Simulation summary

ordered Ta0.2Nb0.8P (P-6m2, #187), +1% biaxial strain in the (0001) plane by DFT-PBEsol -> V/N 15.7 Å^3/atom